Na$_{4}$Rh$_{3}$VS$_{8}$ [#166] was studied in HSE06, where its calculated band gap equals 2.05 eV.

Within r²SCAN shifted to the HSE06 gap, KZn₄Sb₃O₁₂ [R3, #146] is found to have an onset of direct absorption at 1 per μm of 3.93 eV, a calculated onset above band gap of 0.23 eV, an onset of direct absorption at 10 per μm of 4.88 eV, a direct absorption at 589 nm of 0.00 per μm and an efficiency of an ideal solar cell 0.5 μm thick by direct absorption of 0.1 %.

Within r²SCAN, VCrNiIr [#47] is found to have a reflectance (450 nm) of 66 %, a reflectance (550 nm) of 66 %, a reflectance (633 nm) of 63 % and a reflectance (650 nm) of 63 %.

Within r²SCAN+rVV10 shifted to the HSE06 gap, KAuThSe3 [Cmcm] is found to have a calculated onset above band gap of 0.18 eV, an onset of direct absorption at 10 per μm of 3.20 eV, a direct absorption at 589 nm of 0.00 per μm and an efficiency of an ideal solar cell 0.5 μm thick by direct absorption of 10.9 %.

Within r²SCAN, NaTlOsF6 [P312] is found to have an electron density of states mass of 11 m_e, an effective density of conduction states at 300 K of 9e+20 per cm³, a distance to the next conduction band of its spin of 0.00 eV, a distance to the conduction bottom of the other spin of 1.81 eV, a hole mass of 45 m_e and a hole density of states mass of 15 m_e.

La$_{3}$BiNSe [#11] was studied in HSE06, where its calculated band gap with spin-orbit coupling equals 0.00 eV.

Cs$_{2}$Rb$_{3}$H$_{5}$ [#12] was studied in HSE06, where its calculated band gap equals 3.65 eV.

Zr6CrSi2 [P-62m] was studied in r²SCAN, where its states at the Fermi level equals 0.79 per eV per atom.

Within HSE06, Rb2PuSi3O9 [P63/m] is found to have a calculated band gap of 3.52 eV.

CsTlBr$_{2}$ [#166] was studied in r²SCAN+rVV10, where its electrons per atom (filled shells, Cs 5p) equals 6.0, its band centre from the valence band top (filled shells, Cs 5p) equals -7.06 eV, its electrons per atom (filled shells, Tl 6s) equals 2.0, its band centre from the valence band top (filled shells, Tl 6s) equals -3.27 eV, its electrons per atom (filled shells, Tl 6p) equals 0.8 and its electrons per atom (filled shells, Br 4p) equals 5.6.

Within r²SCAN, Y$_{2}$NiPtSi$_{4}$ [#38] is found to have a plasma frequency of 4.54 eV, a rms Fermi velocity of 6.27 ×10⁵ m/s, a resistivity times mean free path of 16.2 ×10⁻¹⁶ Ω m², a lowest plasma frequency of 3.55 eV, a highest plasma frequency of 5.13 eV and a resistivity times mean free path along best axis of 12.5 ×10⁻¹⁶ Ω m².

CaGd$_{2}$O$_{4}$ [#62] was studied in r²SCAN shifted to the HSE06 gap, where its refractive index at long wavelengths equals 1.99, its electronic permittivity equals 3.96, its refractive index at 589 nm equals 2.03, its birefringence at long wavelengths equals 0.034, its birefringence at 589 nm equals 0.037 and its Abbe number equals 39.

CoCrS3 [P21/m] was studied in HSE06, where its calculated band gap equals 0.78 eV.

Within r²SCAN shifted to the HSE06 gap+SOC, CuI (copper iodide) [#156] is found to have a calculated onset above band gap of 0.23 eV, an onset of direct absorption at 10 per μm of 3.89 eV, a direct absorption at 589 nm of 0.00 per μm and an efficiency of an ideal solar cell 0.5 μm thick by direct absorption of 5.7 %.

Within r²SCAN, Ru$_{2}$SnP [#59] is found to have a states at the Fermi level of 0.51 per eV per atom.

Within r²SCAN, Ca$_{5}$Ge$_{2}$P$_{6}$ [#55] is found to have a formation energy of -1.00 eV per atom.

Within r²SCAN, Mn$_{5}$Rh$_{6}$Si [#71] is found to have a largest spin moment within a sphere of 3.94 μB.

Within r²SCAN, La$_{2}$Zn$_{3}$Ge$_{6}$ [#63] (remark: metallic, and in good metals electrons carry most of the heat) is found to have a bulk over shear modulus of 1.52, a longitudinal sound speed of 4.66 km/s, a transverse sound speed of 2.76 km/s, a mean sound speed of 3.05 km/s, a Debye temperature of 333 K and a minimum lattice thermal conductivity of 0.76 W/(m K).

Within r²SCAN, YNiZn$_{2}$ [#63] is found to have a bulk modulus of 92 GPa.

Ba$_{2}$Sr$_{2}$Zn$_{3}$Si$_{5}$ [#187] was studied in r²SCAN, where its mean interband ε2 from 800 to 2500 nm equals 11.

W$_{3}$BC [#63] was studied in r²SCAN, where its volume equals 11.6 Å³ per atom.

Within r²SCAN+U, Cd$_{2}$Fe$_{3}$O$_{8}$ [#5] is found to have a formation energy of -1.31 eV per atom.

Within r²SCAN, NiPdTe$_{3}$ [#6] is found to have a formation energy of -0.20 eV per atom.

Within r²SCAN, CaCu6As2 [P4/mmm] is found to have a mean Bader basin volume (Ca) of 14.1 Å³, a mean Bader basin volume (Cu) of 12.5 Å³ and a mean Bader basin volume (As) of 23.7 Å³.